Simulation summary

Task: estimate the DFT-r2SCAN result for orthorhombic silver aluminum telluride (AgAlTe2) [Fdd2].
Answer: m_h* (harmonic average over directions) 0.311 m_e

Q: What does AM05 give for rhombohedral CdZnGe2O6 [R3]?
A: The m_h* (harmonic average over directions) is 2.216 m_e.